{"formula": "MoWO6", "sg": "P4mm", "case": "neutral Mo vacancy, 32-atom cell", "xc": "PBE", "remark": "doubtful", "largest spin moment on one atom [μB]": 2.000}
{"formula": "SrCa6Pb", "sg": "P4/mmm", "case": "neutral Pb vacancy, 32-atom cell", "xc": "PBE", "density of states within about 0.4 eV of the Fermi level [states/eV per atom]": 0.918}